Computed values

Q: What does r2SCAN give for the S-doped Cu Σ27(115) grain boundary (compact substitutional site)?
A: The segregation energy per defect is -0.5 eV, the boundary energy is 0.322 J/m², the excess volume is 1.33 Å and the specific resistance is 0.7512 fΩ m².